DFT results

Crystal  Symmetry  Theory  Volume [Å³/atom]
HfTiNiSi3  Amm2  PBEsol  15
K2MgHfTe4  I-42m  WC  33